[MACE-MPA-0 (machine-learned potential)] Al7Ni3Pt2Co2 (space group P4/mmm): bulk modulus = 186 GPa
[LDA] CuRbCs4Sb2 (space group R-3m), uniaxial strain ε = +2% along [1-100] (remark: doubtful: the gap is so narrow that the bands may be inverted): hole mass (harmonic mean over directions) = 0.824 m_e